Calculated properties

* the reaction CH3CH2OH* → CH2CH2OH* + H* on Ir(111) precovered with 3.1 acac per nm², 1.61 nm² cell, acac: acetylacetonate: optB88-vdW//rev-vdW-DF2 (remark: the same calculation in rev-vdW-DF2 missed its lab check on clean surfaces' barriers; the layer has a lower arrangement that the search missed; the layer rearranges into a higher form than its reference, and a lower one may exist; the search may have missed a lower arrangement of the layer; the clean surface's cell may differ in width) ΔETS relative to the clean surface (gas-phase reference for both) 0.80 eV
* HCOOH* → HCOO* + H* on Rh(111) with 2.5 Me-amd per nm², 1.57 nm² cell, Me-amd: N,N'-dimethylacetamidinate: optB88-vdW//rev-vdW-DF2 (remark: the same calculation in rev-vdW-DF2 missed its lab check on clean surfaces' barriers; the clean surface's value is doubtful; the clean surface's cell may differ in width) ΔETS relative to the clean surface (gas-phase reference for both) -0.19 eV
* the reaction SiH4* + I* → SiH3* + HI* on Si-terminated NbSi2(10-12) precovered with 5.2 I per nm², 1.53 nm² cell: rev-vdW-DF2 (remark: this method missed its lab check on clean surfaces' barriers; the barrier may be too high, as the path starts above the reactants' lowest state; the layer rearranges into a higher form than its reference, and a lower one may exist) ΔETS relative to the clean surface (gas-phase reference for both) 1.38 eV
* the reaction Ru(dmbd)(CO)3* → Ru(CH3C(CH)C(CH2)CH3)(CO)3* + H* on Ru(10-15) precovered with 5.9 O per nm², 1.69 nm² cell, dmbd: 2,3-dimethylbutadiene: RPBE//rev-vdW-DF2 (remark: the search may have missed a lower arrangement of the layer; the clean surface was searched harder than the layer; it binds differently on the clean surface) ΔETS relative to the clean surface (gas-phase reference for both) 2.50 eV
* reaction MoO2(acac)2* → MoO2(CH3C(O)CHC(CH2)O)(acac)* + H* on Mo(321) precovered with 5.4 CO per nm², 1.67 nm² cell, acac: acetylacetonate: RPBE//rev-vdW-DF2 (remark: the surface itself rearranges; the layer rearranges into a higher form than its reference, and a lower one may exist; the clean surface was searched harder than the layer; it binds differently on the clean surface) ΔETS relative to the clean surface (gas-phase reference for both) 3.04 eV
* dissociation of adsorbed AlI3 into adsorbed AlI2 and I on Al/Ir-terminated IrAl(110) with 9.8 preadsorbed F atoms per nm², surface cell area 1.02 nm²: r2SCAN+rVV10//rev-vdW-DF2 (remark: the same calculation in rev-vdW-DF2 missed its lab check on clean surfaces' barriers; the layer has a lower arrangement that the search missed; the barrier may be too high, as the path starts above the reactants' lowest state; the saddle has no imaginary mode on a rigid slab; the surface itself rearranges; the layer rearranges into a higher form than its reference, and a lower one may exist; the search may have missed a lower arrangement of the layer; may include a further rebuilding of the surface; the clean surface's value is doubtful) ΔETS relative to the clean surface (gas-phase reference for both) -0.02 eV
* surface step Cu(dmap)2* → Cu(CH3N(CH3)CH2CH(CH2)O)(dmap)* + H* on the Al-terminated θ-CuAl2(001) surface with a precoverage of 2.7 CH3CH(CH2)CH3 per nm², 1.83 nm² cell, dmap: 1-dimethylamino-2-propoxide: rev-vdW-DF2 (remark: this method missed its lab check on clean surfaces' barriers; the surface itself rearranges; the layer rearranges into a higher form than its reference, and a lower one may exist; the search may have missed a lower arrangement of the layer; it binds differently on the clean surface) ΔETS relative to the clean surface (gas-phase reference for both) 0.69 eV
* surface reaction SiH3CH3* → CH3* + SiH3* over Si-terminated C54-phase TiSi2(111) pre-covered by 8.8 Si atoms per square nanometre, surface cell area 1.36 nm²: RPBE//rev-vdW-DF2 (remark: it binds differently on the clean surface) ΔETS relative to the clean surface (gas-phase reference for both) 0.95 eV
* SiH4* → SiH3* + H* step on CsCl-type RuSi(110) with Ru/Si termination and a tmm precoverage of 2.1 nm⁻², 0.97 nm² cell, tmm: trimethylenemethane: rev-vdW-DF2 (remark: this method missed its lab check on clean surfaces' barriers; the clean surface's value is doubtful) ΔETS relative to the clean surface (gas-phase reference for both) -0.09 eV
* Si3H8(ads) → SiH3SiH2SiH2(ads) + H(ads) on Si-terminated tetragonal MoSi2(112), N(CH3)2-precovered at 4.0 nm⁻², surface cell area 1.24 nm²: rev-vdW-DF2 (remark: this method missed its lab check on clean surfaces' barriers; it binds differently on the clean surface) ΔETS relative to the clean surface (gas-phase reference for both) 0.64 eV
* reaction Ni(CO)4* → Ni(CO)3* + CO* on Al/Ni-terminated NiAl(110) precovered with 10.7 H per nm², surface cell area 0.94 nm²: rev-vdW-DF2 (remark: this method missed its lab check on clean surfaces' barriers; the saddle has no imaginary mode on a rigid slab; the layer rearranges into a higher form than its reference, and a lower one may exist; the clean surface was searched harder than the layer; the clean surface's value is doubtful) ΔETS relative to the clean surface (gas-phase reference for both) 1.35 eV
* reaction Ru(acac)2(CO)2* → Ru(CH3C(O)CC(CH3)O)(acac)(CO)2* + H* on Al-terminated RuAl(100) precovered with 14.9 Al per nm², 1.61 nm² cell, acac: acetylacetonate: rev-vdW-DF2 (remark: this method missed its lab check on clean surfaces' barriers; the layer is metastable; the clean surface was searched harder than the layer; it binds differently on the clean surface) ΔETS relative to the clean surface (gas-phase reference for both) 3.30 eV
* SiH3CH3(ads) → SiH2CH3(ads) + H(ads) on WSi2(112) (tetragonal, Si termination, F precoverage 16.9 nm⁻²), surface cell area 1.24 nm²: r2SCAN+rVV10//rev-vdW-DF2 (remark: the same calculation in rev-vdW-DF2 missed its lab check on clean surfaces' barriers; the layer has a lower arrangement that the search missed; the surface itself rearranges; counts from the reactant's rearranged layer; the top may be too high, as its layer is in a higher form than the reactant's; may include a further rebuilding of the surface; it binds differently on the clean surface) ΔETS relative to the clean surface (gas-phase reference for both) 1.37 eV
* the reaction Si2Cl6* → 2 SiCl3* on Si-terminated CoSi2(111) precovered with 16.1 Si per nm², 1.12 nm² cell: RPBE//rev-vdW-DF2 (remark: a lower path, on which other bonds change too, may exist; only an estimate, as no saddle converged; the clean surface's value is doubtful) ΔETS relative to the clean surface (gas-phase reference for both) -0.22 eV
* Si3H8* dissociation into SiH3SiH2SiH2* and H* on Si-terminated Mo3Si(110) with 14.8 preadsorbed F atoms per nm², surface cell area 1.35 nm²: optB88-vdW//rev-vdW-DF2 (remark: the same calculation in rev-vdW-DF2 missed its lab check on clean surfaces' barriers; the layer has a lower arrangement that the search missed; the surface itself rearranges; counts from the reactant's rearranged layer; the top may be too high, as its layer is in a higher form than the reactant's; may include a further rebuilding of the surface; it binds differently on the clean surface) ΔETS relative to the clean surface (gas-phase reference for both) 1.95 eV
* dissociation of adsorbed AlH(CH3)2 into adsorbed AlH(CH3) and CH3 on the Al/Rh-terminated RhAl(110) surface bearing 3.0 PF3 per nm², surface cell area 1.01 nm²: optB88-vdW//rev-vdW-DF2 (remark: the same calculation in rev-vdW-DF2 missed its lab check on clean surfaces' barriers; the layer rearranges into a higher form than its reference, and a lower one may exist; the clean surface's value is doubtful) ΔETS relative to the clean surface (gas-phase reference for both) 0.23 eV
* reaction Ni(PF3)* → Ni* + PF3* on Ni-terminated δ-Ni2Si(100) (axes b < a < c) precovered with 8.6 SiCl per nm², surface cell area 1.05 nm²: optB88-vdW//rev-vdW-DF2 (remark: the same calculation in rev-vdW-DF2 missed its lab check on clean surfaces' barriers; the layer has a lower arrangement that the search missed; the layer rearranges into a higher form than its reference, and a lower one may exist; it binds differently on the clean surface; the clean surface's value is doubtful) ΔETS relative to the clean surface (gas-phase reference for both) 0.95 eV
* dissociation of adsorbed SiHCl3 into adsorbed SiCl3 and H on Ni/Si-terminated NiSi(111) with 6.9 preadsorbed Cl atoms per nm², surface cell area 1.16 nm²: r2SCAN+rVV10//rev-vdW-DF2 (remark: the same calculation in rev-vdW-DF2 missed its lab check on clean surfaces' barriers; the barrier may be too high, as the path starts above the reactants' lowest state; the layer rearranges into a higher form than its reference, and a lower one may exist; it binds differently on the clean surface) ΔETS relative to the clean surface (gas-phase reference for both) 0.86 eV
* SiH2Cl2* → SiHCl2* + H* on CoSi(100) (Co/Si-terminated) with 3.2 nm⁻² of preadsorbed N,N'-dimethylacetamidinate, 1.56 nm² cell, Me-amd: N,N'-dimethylacetamidinate: optB88-vdW//rev-vdW-DF2 (remark: the same calculation in rev-vdW-DF2 missed its lab check on clean surfaces' barriers; the layer has a lower arrangement that the search missed; only an estimate, as no saddle converged; it binds differently on the clean surface; the clean surface's cell may differ in width) ΔETS relative to the clean surface (gas-phase reference for both) 0.80 eV
* reaction Si3H8* → SiH3SiHSiH3* + H* on Si-terminated MnP-type RhSi(011) (axes b < a < c) precovered with 4.4 PF3 per nm², surface cell area 1.58 nm²: RPBE//rev-vdW-DF2 (remark: the clean surface was searched harder than the layer; it binds differently on the clean surface) ΔETS relative to the clean surface (gas-phase reference for both) 1.21 eV
* reaction SiH3N(CH3)2* → SiH2N(CH3)2* + H* on Si-terminated IrSi(011) (axes b < a < c) precovered with 3.8 PF3 per nm², surface cell area 1.57 nm²: RPBE//rev-vdW-DF2 (remark: the layer rearranges into a higher form than its reference, and a lower one may exist; the clean surface's value is doubtful) ΔETS relative to the clean surface (gas-phase reference for both) 1.70 eV
* SiH2Cl2* dissociation into SiH2Cl* and Cl* on Si-terminated TaSi2(10-12) with 15.7 preadsorbed F atoms per nm², surface cell area 1.53 nm²: rev-vdW-DF2 (remark: this method missed its lab check on clean surfaces' barriers; the layer has a lower arrangement that the search missed; the surface itself rearranges; counts from the reactant's rearranged layer; the top may be too high, as its layer is in a higher form than the reactant's; the search may have missed a lower arrangement of the layer; may include a further rebuilding of the surface; it binds differently on the clean surface) ΔETS relative to the clean surface (gas-phase reference for both) 3.28 eV
* dissociation of adsorbed AlH(CH3)2 into adsorbed Al(CH3)2 and H on Al/Sc-terminated Al3Sc(111) with 5.2 preadsorbed I atoms per nm², surface cell area 1.16 nm²: optB88-vdW//rev-vdW-DF2 (remark: the same calculation in rev-vdW-DF2 missed its lab check on clean surfaces' barriers; it binds differently on the clean surface) ΔETS relative to the clean surface (gas-phase reference for both) 0.45 eV
* reaction Pt(CH3)2(CO)2* → Pt(CH3)(CO)2* + CH3* on Si-terminated PtSi(011) (axes b < a < c) precovered with 5.7 Cl per nm², surface cell area 1.58 nm²: RPBE//rev-vdW-DF2 (remark: it binds differently on the clean surface) ΔETS relative to the clean surface (gas-phase reference for both) 3.28 eV